Simulation summary

| compound | symmetry | system | method | remark | result | experiment |
|---|---|---|---|---|---|---|
| half-Heusler ZrNiSn | F-43m | - | DFT (PBEsol) | - | shear modulus (Hill average) 79.58 GPa; Young's modulus (Hill average) 199.4 GPa; elastic constant C11 257.7 GPa; elastic constant C12 72.95 GPa; elastic constant C44 72.02 GPa | shear modulus 85 GPa (half-Heusler, isotropic polycrystal, printed as c44, RUS), Young's modulus 241.1 GPa (half-Heusler, polycrystal, hot-pressed, nanoindentation) |
| Hf-Mn-Rh compound Hf₂MnRh | #123 | - | r²SCAN-L | - | volume 16.4 Å³/atom | - |
| Ti₄Se₃Te₅ | - | atomically thin sheet | DFT (r2SCAN) | - | mean distance to the nearest neighbour 2.638 Å; height between the outermost atoms 3.542 Å; lattice constant a 3.701 Å; lattice constant b 12.87 Å; mean distance from the Ti site to its 6 nearest neighbours 2.695 Å | - |
| Nb-Co compound Nb₈Co | #139 | - | MACE-MPA-0 (machine-learned potential) | without LO-TO splitting | top optical phonon 215 cm-1 | - |